Simulation summary

Task: estimate the HSE06 on r2SCAN geometries result for an O atom (bonded to 3 Ga; 2.73 Å from the defect) at an O vacancy holding two H (charge 0; as two H on metals; the missing O was bonded to 3 Ga; nearest metals Ga at 1.7 Å, Ga at 2.1 Å, Ga at 2.9 Å, Ga at 3.2 Å and Ga at 3.5 Å) in amorphous Ga2O3 (remark: such values missed their lab check; a learned potential made the glass).
Answer: ¹⁷O quadrupolar coupling constant C_Q 6.47 MHz

Q: What does LAK on r2SCAN geometries give for an O atom (bonded to 1 Ga and 3 Zn; 3.25 Å from the defect) at an O vacancy (charge 0; the missing O was bonded to 2 Ga and 2 Zn; nearest metals Ga at 1.5 Å, Zn at 1.6 Å, Zn at 2.3 Å, Ga at 2.7 Å and Ga at 3.5 Å) in amorphous oxide with a metal composition of In:Ga:Zn = 1:3:6 (remark: such values missed their lab check; a learned potential made the glass)?
A: The ¹⁷O quadrupolar coupling constant C_Q is 3.78 MHz.

Q: What does HSE06 on r2SCAN geometries give for an O atom (bonded to 1 In and 2 Ga; 2.65 Å from the defect) at an O vacancy holding one H (charge +1; as H on metal; the missing O was bonded to 3 In and 1 Ga; nearest metals Ga at 1.9 Å, In at 2.3 Å, In at 2.6 Å, In at 2.7 Å and Ga at 3.6 Å) in amorphous indium-gallium oxide (1:1 In:Ga) (remark: such values missed their lab check; a learned potential made the glass)?
A: The ¹⁷O quadrupolar coupling constant C_Q is 5.12 MHz.

Q: What does HSE06 on r2SCAN geometries give for an O atom (bonded to 2 In, 1 Ga and 1 Zn; 3.35 Å from the defect) at interstitial H (charge +1; as a hydroxyl; nearest metals In at 2.6 Å, In at 2.6 Å, Ga at 2.6 Å, Ga at 2.7 Å and In at 3.0 Å) in amorphous oxide with a metal composition of In:Ga:Zn = 3:2:1 (remark: such values missed their lab check; a learned potential made the glass)?
A: The ¹⁷O quadrupolar coupling constant C_Q is 3.41 MHz.

Task: estimate the r2SCAN meta-GGA result for an O atom (bonded to 3 Ga at 1.87 to 1.93 Å) in amorphous In-Ga oxide (In:Ga = 1:2) (defect-free, quenched sample 4) (remark: such values missed their lab check; a learned potential made the glass).
Answer: ¹⁷O quadrupolar coupling constant C_Q 4.99 MHz and electric-field-gradient (EFG) asymmetry η 0.07

Q: What does LAK on r2SCAN geometries give for an O atom (neighbours Ga at 1.86 Å (which has 4 O), Ga at 1.90 Å (4 O), Ga at 2.03 Å (5 O); 2.52 Å from the defect) at an O vacancy (charge +2; the missing O was bonded to 1 In and 2 Ga; nearest metals Ga at 2.6 Å, In at 2.6 Å, Ga at 2.8 Å, Ga at 3.0 Å and Ga at 3.2 Å) in amorphous In-Ga-Zn oxide (In:Ga:Zn = 1:4:1) (remark: such values missed their lab check; a learned potential made the glass)?
A: The ¹⁷O quadrupolar coupling constant C_Q is 5.27 MHz and the electric-field-gradient (EFG) asymmetry η is 0.45.

Q: What does LAK on r2SCAN geometries give for an O atom (bonded to 4 Zn; 2.95 Å from the defect) at interstitial H (charge -1; as a hydroxyl; nearest metals Zn at 2.5 Å, Zn at 2.6 Å, Zn at 2.7 Å, Zn at 2.7 Å and Zn at 2.8 Å) in amorphous In-Zn oxide (In:Zn = 1:3) (remark: such values missed their lab check; a learned potential made the glass; it may ionize in a larger cell; metals trap two of the electrons, and in HSE06 such forms are almost never as stable as charge +1; includes a lasting rearrangement of the glass; the sign means little, as η is near 1)?
A: The ¹⁷O quadrupolar coupling constant C_Q is -1.23 MHz.

Task: estimate the r2SCAN meta-GGA result for an O atom (bonded to 1 In and 2 Ga; 2.98 Å from the defect) at an O vacancy with one H 4.3 Å away (charge +1; as H on metal; the missing O was bonded to 2 In and 1 Ga; the metals nearest to the vacant site are Ga at 1.9 Å, In at 2.4 Å, In at 2.9 Å, Zn at 3.3 Å and Zn at 4.0 Å) in low-density amorphous InGaZnO4 (4.75 g/cm³) (remark: such values missed their lab check; a learned potential made the glass).
Answer: ¹⁷O quadrupolar coupling constant C_Q 4.81 MHz and electric-field-gradient (EFG) asymmetry η 0.19

Q: What does LAK on r2SCAN geometries give for an O atom (bonded to 3 In and 1 Ga; 2.93 Å from the defect) at interstitial H (charge -1; as a hydroxyl; nearest metals In at 2.5 Å, In at 2.6 Å, In at 2.7 Å, Ga at 2.8 Å and Ga at 3.1 Å) in amorphous indium-gallium oxide (2:1 In:Ga) (remark: such values missed their lab check; a learned potential made the glass; metals trap two of the electrons, and in HSE06 such forms are almost never as stable as charge +1; includes a lasting rearrangement of the glass)?
A: The ¹⁷O quadrupolar coupling constant C_Q is 2.47 MHz.

Q: What does r2SCAN meta-GGA give for an O atom (bonded to 2 Ga; 3.99 Å from the defect) at an O vacancy with one H 3.9 Å away (charge -1; as H on metal; the missing O was bonded to 2 Ga and 2 Zn; the metals nearest to the vacant site are Ga at 1.4 Å, Ga at 1.7 Å, Ga at 2.1 Å, Ga at 3.0 Å and Ga at 3.6 Å) in amorphous Ga-Zn oxide (Ga:Zn = 5:1) (remark: such values missed their lab check; a learned potential made the glass; metals trap two of the electrons)?
A: The ¹⁷O quadrupolar coupling constant C_Q is 5.85 MHz and the electric-field-gradient (EFG) asymmetry η is 0.60.

Q: What does HSE06 on r2SCAN geometries give for an O atom (bonded to 1 In and 2 Zn; 3.13 Å from the defect) at an O vacancy holding one H (charge -1; as H on metal; the missing O was bonded to 2 In, 1 Ga and 1 Zn; nearest metals In at 1.7 Å, Ga at 1.8 Å, Zn at 2.3 Å, In at 2.5 Å and Zn at 3.8 Å) in amorphous In-Ga-Zn oxide (In:Ga:Zn = 4:1:1) (remark: such values missed their lab check; a learned potential made the glass; metals trap two of the electrons, and in HSE06 such forms are almost never as stable as charge +1)?
A: The ¹⁷O quadrupolar coupling constant C_Q is 5.38 MHz.

Q: What does r2SCAN meta-GGA give for an O atom (bonded to 2 In, 1 Ga and 1 Zn at 1.84 to 2.30 Å) in amorphous oxide with a metal composition of In:Ga:Zn = 2:1:3 (defect-free, quenched sample 5) (remark: such values missed their lab check; a learned potential made the glass; the sign means little, as η is near 1)?
A: The ¹⁷O quadrupolar coupling constant C_Q is -2.45 MHz and the electric-field-gradient (EFG) asymmetry η is 0.90.